Computed values

compound; symmetry; functional; formation energy [eV/atom]
ordered RbI1.75Cl0.25; Amm2; HSE06; -1.2